Compound; System; Theory; Remark; Dissolution energy relative to bulk Bi [eV]; Saddle-point energy of the lowest-barrier hop relative to bulk Bi [eV]
bismuth interstitial in amorphous Ru50Zr50; initially placed in the largest voids and relaxed, averaged over sites; r2SCAN meta-GGA; "not checked against measurements; a learned potential made the glass"; 0.55; 1.80